Computed values

r2SCAN meta-GGA gives KH$_{3}$As$_{4}$O$_{12}$ [P1, triclinic] an electric field gradient (EFG) V$_{zz}$ at potassium nuclei of -1.19 ×10²¹ V/m², an EFG asymmetry parameter η at the K site of 0.87, a modulus of the potassium nuclear quadrupole coupling e²Qq/h of 1.74 MHz and a K NQR frequency ν$_{NQR}$ (highest line) of 0.973 MHz.

r²SCAN+rVV10 predicts that Cs$_{2}$ReOCl$_{5}$ [I4mm, tetragonal] has an electric field gradient (EFG) V$_{zz}$ at cesium nuclei of 5.74 ×10²¹ V/m², an EFG asymmetry parameter η at the Cs site of 0.24, a modulus of the cesium nuclear quadrupole coupling e²Qq/h of 0.476 MHz, a Cs NQR frequency ν$_{NQR}$ (highest line) of 0.101 MHz, an electric field gradient (EFG) V$_{zz}$ at rhenium nuclei of 27.5 ×10²¹ V/m² and an EFG asymmetry parameter η at the Re site of 0.00.

r2SCAN meta-GGA gives La2PdZn7 [P-4m2] an electric field gradient (EFG) V$_{zz}$ at lanthanum nuclei of -4.82 ×10²¹ V/m², an EFG asymmetry parameter η at the La site of 0.66, a modulus of the lanthanum nuclear quadrupole coupling e²Qq/h of 24.0 MHz, a La NQR frequency ν$_{NQR}$ (highest line) of 4.91 MHz, an electric field gradient (EFG) V$_{zz}$ at palladium nuclei of 9.01 ×10²¹ V/m² and an EFG asymmetry parameter η at the Pd site of 0.00.

r2SCAN meta-GGA predicts that La$_{2}$Rh$_{12}$Sb$_{7}$ [P-3, trigonal] has an electric field gradient (EFG) V$_{zz}$ at lanthanum nuclei of -0.73 ×10²¹ V/m², an EFG asymmetry parameter η at the La site of 0.00, a modulus of the lanthanum nuclear quadrupole coupling e²Qq/h of 3.62 MHz and a La NQR frequency ν$_{NQR}$ (highest line) of 0.775 MHz.

r2SCAN meta-GGA gives rhombohedral FrPoF6 [#166] an electric field gradient (EFG) V$_{zz}$ at francium nuclei of 11.7 ×10²¹ V/m², an EFG asymmetry parameter η at the Fr site of 0.00, an electric field gradient (EFG) V$_{zz}$ at polonium nuclei of -4.31 ×10²¹ V/m², an EFG asymmetry parameter η at the Po site of 0.00, an electric field gradient (EFG) V$_{zz}$ at fluorine nuclei of 15.1 ×10²¹ V/m² and an EFG asymmetry parameter η at the F site of 0.06.

r²SCAN+U+rVV10 predicts that titanium(II) bromide [P-3m1, trigonal] has an electric field gradient (EFG) V$_{zz}$ at titanium nuclei of 4.47 ×10²¹ V/m², an EFG asymmetry parameter η at the Ti site of 0.35, a modulus of the titanium nuclear quadrupole coupling e²Qq/h of 26.7 MHz, a Ti NQR frequency ν$_{NQR}$ (highest line) of 5.65 MHz, an electric field gradient (EFG) V$_{zz}$ at bromine nuclei of 0.90 ×10²¹ V/m² and an EFG asymmetry parameter η at the Br site of 0.99.

r²SCAN+U gives Er-211 (Er-211) an electric field gradient (EFG) V$_{zz}$ at barium nuclei of 11.4 ×10²¹ V/m², an EFG asymmetry parameter η at the Ba site of 0.10, a modulus of the barium nuclear quadrupole coupling e²Qq/h of 65.2 MHz, a Ba NQR frequency ν$_{NQR}$ (highest line) of 32.7 MHz, an electric field gradient (EFG) V$_{zz}$ at copper nuclei of -13.5 ×10²¹ V/m² and an EFG asymmetry parameter η at the Cu site of 0.02.

r2SCAN meta-GGA gives Y$_{3}$Mg$_{2}$AgAu$_{2}$In [Amm2, orthorhombic] an electric field gradient (EFG) V$_{zz}$ at indium nuclei of -6.21 ×10²¹ V/m², an EFG asymmetry parameter η at the In site of 0.70, a modulus of the indium nuclear quadrupole coupling e²Qq/h of 116 MHz and an In NQR frequency ν$_{NQR}$ (highest line) of 18.5 MHz.

r²SCAN+U+rVV10 predicts that Rb3NaMnCl6 [R-3m] has an electric field gradient (EFG) V$_{zz}$ at rubidium nuclei of -5.88 ×10²¹ V/m², an EFG asymmetry parameter η at the Rb site of 0.67, a modulus of the rubidium nuclear quadrupole coupling e²Qq/h of 19.0 MHz, a Rb NQR frequency ν$_{NQR}$ (highest line) of 10.2 MHz, an electric field gradient (EFG) V$_{zz}$ at sodium nuclei of -0.36 ×10²¹ V/m² and an EFG asymmetry parameter η at the Na site of 0.00.

r2SCAN meta-GGA predicts that Mg2Ag3Ga8 [C2/m] has an electric field gradient (EFG) V$_{zz}$ at magnesium nuclei of 1.63 ×10²¹ V/m², an EFG asymmetry parameter η at the Mg site of 0.45, a modulus of the magnesium nuclear quadrupole coupling e²Qq/h of 7.84 MHz and a Mg NQR frequency ν$_{NQR}$ (highest line) of 2.27 MHz.

r2SCAN meta-GGA gives caesium auride [Cmcm, orthorhombic] an electric field gradient (EFG) V$_{zz}$ at cesium nuclei of -4.10 ×10²¹ V/m², an EFG asymmetry parameter η at the Cs site of 0.38, a modulus of the cesium nuclear quadrupole coupling e²Qq/h of 0.340 MHz and a Cs NQR frequency ν$_{NQR}$ (highest line) of 0.072 MHz.

r2SCAN meta-GGA predicts that TbNiGa [Pnma, orthorhombic] has an electric field gradient (EFG) V$_{zz}$ at nickel nuclei of 4.51 ×10²¹ V/m², an EFG asymmetry parameter η at the Ni site of 0.38, a modulus of the nickel nuclear quadrupole coupling e²Qq/h of 17.7 MHz, a Ni NQR frequency ν$_{NQR}$ (highest line) of 9.05 MHz, an electric field gradient (EFG) V$_{zz}$ at gallium nuclei of 5.19 ×10²¹ V/m² and an EFG asymmetry parameter η at the Ga site of 0.07.

r²SCAN+rVV10 predicts that ordered FrGa$_{0.5}$Al$_{0.5}$Se$_{2}$ [C2, monoclinic] has an electric field gradient (EFG) V$_{zz}$ at gallium nuclei of -1.08 ×10²¹ V/m², an EFG asymmetry parameter η at the Ga site of 0.12, a modulus of the gallium nuclear quadrupole coupling e²Qq/h of 4.49 MHz, a Ga NQR frequency ν$_{NQR}$ (highest line) of 2.25 MHz, an electric field gradient (EFG) V$_{zz}$ at aluminum nuclei of -0.26 ×10²¹ V/m² and an EFG asymmetry parameter η at the Al site of 0.21.

r2SCAN meta-GGA predicts that ScNi$_{4}$Si [Cmmm, orthorhombic] has an electric field gradient (EFG) V$_{zz}$ at scandium nuclei of 4.59 ×10²¹ V/m², an EFG asymmetry parameter η at the Sc site of 0.24, a modulus of the scandium nuclear quadrupole coupling e²Qq/h of 24.4 MHz, a Sc NQR frequency ν$_{NQR}$ (highest line) of 5.20 MHz, an electric field gradient (EFG) V$_{zz}$ at silicon nuclei of 3.40 ×10²¹ V/m² and an EFG asymmetry parameter η at the Si site of 0.58.

r²SCAN+rVV10 predicts that K$_{2}$AgSbBr$_{6}$ [P2$_{1}$/c, monoclinic] has an electric field gradient (EFG) V$_{zz}$ at antimony nuclei of 1.16 ×10²¹ V/m², an EFG asymmetry parameter η at the Sb site of 0.47, a modulus of the antimony nuclear quadrupole coupling e²Qq/h of 15.2 MHz and a Sb NQR frequency ν$_{NQR}$ (highest line) of 4.38 MHz.

r2SCAN meta-GGA gives YCuAl [Pnma, orthorhombic] an electric field gradient (EFG) V$_{zz}$ at aluminum nuclei of 1.47 ×10²¹ V/m², an EFG asymmetry parameter η at the Al site of 0.20, a modulus of the aluminum nuclear quadrupole coupling e²Qq/h of 5.22 MHz and an Al NQR frequency ν$_{NQR}$ (highest line) of 1.55 MHz.

r²SCAN+U+rVV10 gives SrPbMnCl$_{6}$ [P-31c, trigonal] an electric field gradient (EFG) V$_{zz}$ at manganese nuclei of -0.069 ×10²¹ V/m², an EFG asymmetry parameter η at the Mn site of 0.00, a modulus of the manganese nuclear quadrupole coupling e²Qq/h of 0.547 MHz, a Mn NQR frequency ν$_{NQR}$ (highest line) of 0.164 MHz, an electric field gradient (EFG) V$_{zz}$ at chlorine nuclei of 7.51 ×10²¹ V/m² and an EFG asymmetry parameter η at the Cl site of 0.75.

r2SCAN meta-GGA predicts that Mg$_{14}$GaBi [Amm2, orthorhombic] has an electric field gradient (EFG) V$_{zz}$ at gallium nuclei of 6.17 ×10²¹ V/m², an EFG asymmetry parameter η at the Ga site of 0.01, a modulus of the gallium nuclear quadrupole coupling e²Qq/h of 25.5 MHz, a Ga NQR frequency ν$_{NQR}$ (highest line) of 12.8 MHz, an electric field gradient (EFG) V$_{zz}$ at bismuth nuclei of -9.79 ×10²¹ V/m² and an EFG asymmetry parameter η at the Bi site of 0.52.

r2SCAN meta-GGA gives RbCaCuH$_{4}$ [P2$_{1}$/m, monoclinic] an electric field gradient (EFG) V$_{zz}$ at rubidium nuclei of 4.18 ×10²¹ V/m², an EFG asymmetry parameter η at the Rb site of 0.90, a modulus of the rubidium nuclear quadrupole coupling e²Qq/h of 13.5 MHz, a Rb NQR frequency ν$_{NQR}$ (highest line) of 7.61 MHz, an electric field gradient (EFG) V$_{zz}$ at calcium nuclei of -1.35 ×10²¹ V/m² and an EFG asymmetry parameter η at the Ca site of 0.21.

r²SCAN+rVV10 gives ordered Mg$_{0.4}$Cd$_{0.6}$Te$_{0.2}$S$_{0.8}$ [I-4m2, tetragonal] an electric field gradient (EFG) V$_{zz}$ at magnesium nuclei of 0.85 ×10²¹ V/m², an EFG asymmetry parameter η at the Mg site of 0.03, a modulus of the magnesium nuclear quadrupole coupling e²Qq/h of 4.09 MHz, a Mg NQR frequency ν$_{NQR}$ (highest line) of 1.23 MHz, an electric field gradient (EFG) V$_{zz}$ at tellurium nuclei of 17.0 ×10²¹ V/m² and an EFG asymmetry parameter η at the Te site of 0.00.

r2SCAN meta-GGA gives Y$_{2}$ScZrO [P4/mmm, tetragonal] an electric field gradient (EFG) V$_{zz}$ at yttrium nuclei of -0.83 ×10²¹ V/m², an EFG asymmetry parameter η at the Y site of 0.91, an electric field gradient (EFG) V$_{zz}$ at scandium nuclei of -4.17 ×10²¹ V/m², an EFG asymmetry parameter η at the Sc site of 0.00, a modulus of the scandium nuclear quadrupole coupling e²Qq/h of 22.2 MHz and a Sc NQR frequency ν$_{NQR}$ (highest line) of 4.75 MHz.

r2SCAN meta-GGA predicts that MoCrAl$_{2}$B$_{2}$ [Amm2, orthorhombic] has an electric field gradient (EFG) V$_{zz}$ at molybdenum nuclei of 1.85 ×10²¹ V/m², an EFG asymmetry parameter η at the Mo site of 0.99, a modulus of the molybdenum nuclear quadrupole coupling e²Qq/h of 0.983 MHz, a Mo NQR frequency ν$_{NQR}$ (highest line) of 0.260 MHz, an electric field gradient (EFG) V$_{zz}$ at chromium nuclei of -2.02 ×10²¹ V/m² and an EFG asymmetry parameter η at the Cr site of 0.04.

r2SCAN meta-GGA predicts that Rh2AuSn4 [R-3m] has an electric field gradient (EFG) V$_{zz}$ at rhodium nuclei of -4.09 ×10²¹ V/m² and an EFG asymmetry parameter η at the Rh site of 0.00.

r²SCAN+U predicts that Ba$_{2}$Sr$_{2}$Y$_{2}$Cu$_{6}$O$_{13}$ [Fmm2, orthorhombic] has an electric field gradient (EFG) V$_{zz}$ at barium nuclei of 11.5 ×10²¹ V/m², an EFG asymmetry parameter η at the Ba site of 0.05, a modulus of the barium nuclear quadrupole coupling e²Qq/h of 65.4 MHz, a Ba NQR frequency ν$_{NQR}$ (highest line) of 32.7 MHz, an electric field gradient (EFG) V$_{zz}$ at strontium nuclei of -5.24 ×10²¹ V/m² and an EFG asymmetry parameter η at the Sr site of 0.82.

r2SCAN meta-GGA gives W$_{2}$Mo$_{5}$ [C2/m, monoclinic] an electric field gradient (EFG) V$_{zz}$ at tungsten nuclei of -0.77 ×10²¹ V/m² and an EFG asymmetry parameter η at the W site of 0.09.

r²SCAN+U predicts that Mn$_{4}$O$_{7}$F [Pc, monoclinic] has an electric field gradient (EFG) V$_{zz}$ at fluorine nuclei of -10.3 ×10²¹ V/m² and an EFG asymmetry parameter η at the F site of 0.98.

r2SCAN meta-GGA gives Er$_{3}$Cu$_{3}$Sb$_{4}$ [I-43d, cubic] an electric field gradient (EFG) V$_{zz}$ at copper nuclei of 0.50 ×10²¹ V/m², an EFG asymmetry parameter η at the Cu site of 0.00, a modulus of the copper nuclear quadrupole coupling e²Qq/h of 2.66 MHz, a Cu NQR frequency ν$_{NQR}$ (highest line) of 1.33 MHz, an electric field gradient (EFG) V$_{zz}$ at antimony nuclei of -16.5 ×10²¹ V/m² and an EFG asymmetry parameter η at the Sb site of 0.00.

r2SCAN meta-GGA predicts that Ba2Pt [P42/mnm] has an electric field gradient (EFG) V$_{zz}$ at barium nuclei of 5.28 ×10²¹ V/m², an EFG asymmetry parameter η at the Ba site of 0.72, a modulus of the barium nuclear quadrupole coupling e²Qq/h of 30.2 MHz and a Ba NQR frequency ν$_{NQR}$ (highest line) of 16.3 MHz.

r²SCAN+rVV10 predicts that C15H12ClN5O [P21] has an electric field gradient (EFG) V$_{zz}$ at oxygen nuclei of -14.8 ×10²¹ V/m², an EFG asymmetry parameter η at the O site of 0.28, a modulus of the oxygen nuclear quadrupole coupling e²Qq/h of 9.16 MHz, an O NQR frequency ν$_{NQR}$ (highest line) of 2.71 MHz, an electric field gradient (EFG) V$_{zz}$ at chlorine nuclei of 34.8 ×10²¹ V/m² and an EFG asymmetry parameter η at the Cl site of 0.14.

r2SCAN meta-GGA predicts that Mg$_{3}$Zn$_{2}$Al [Fd-3m, cubic] has an electric field gradient (EFG) V$_{zz}$ at magnesium nuclei of -0.80 ×10²¹ V/m², an EFG asymmetry parameter η at the Mg site of 0.09, a modulus of the magnesium nuclear quadrupole coupling e²Qq/h of 3.86 MHz, a Mg NQR frequency ν$_{NQR}$ (highest line) of 1.16 MHz, an electric field gradient (EFG) V$_{zz}$ at zinc nuclei of 1.75 ×10²¹ V/m² and an EFG asymmetry parameter η at the Zn site of 0.00.

r2SCAN meta-GGA gives Li$_{3}$CaCrN$_{3}$ [R-3, rhombohedral] an electric field gradient (EFG) V$_{zz}$ at lithium nuclei of -0.122 ×10²¹ V/m², an EFG asymmetry parameter η at the Li site of 0.49, a modulus of the lithium nuclear quadrupole coupling e²Qq/h of 0.118 MHz, a Li NQR frequency ν$_{NQR}$ (highest line) of 0.061 MHz, an electric field gradient (EFG) V$_{zz}$ at calcium nuclei of -1.58 ×10²¹ V/m² and an EFG asymmetry parameter η at the Ca site of 0.00.

r2SCAN meta-GGA gives Sr2Mg12Ag5 [R-3m] an electric field gradient (EFG) V$_{zz}$ at strontium nuclei of 1.24 ×10²¹ V/m², an EFG asymmetry parameter η at the Sr site of 0.00, a modulus of the strontium nuclear quadrupole coupling e²Qq/h of 9.15 MHz and a Sr NQR frequency ν$_{NQR}$ (highest line) of 1.52 MHz.